First-principles data

## trigonal Pt3S4Se2 in P3m1
r2SCAN+rVV10 results
volume: 19.5 Å^3/atom

## cubic Ru4AlGe3 (ruthenium aluminum germanide) in Im-3m
DFT-LDA results
volume: 13.1 Å^3/atom

## La3Y3InGa2Ge3 in C2
HSE06 hybrid DFT results
volume: 26.3 Å^3/atom

## cubic Ag7Cu intermetallic in Fm-3m
rev-vdW-DF2 results
volume: 16.6 Å^3/atom

## orthorhombic CaLaIn4 intermetallic in Imm2, -1% uniaxial deformation along [100]
DFT (PBEsol) results
volume: 26.8 Å^3/atom

## tetragonal LaZnGa2Al4 intermetallic in P4/mmm
optB86b-vdW results
volume: 19.3 Å^3/atom

## trigonal ordered Ge0.75Si0.25 in P3m1
BEEF-vdW results
volume: 23.1 Å^3/atom

## Pt3Zn2Al in Cmmm
DFT (PBEsol) results
volume: 14.1 Å^3/atom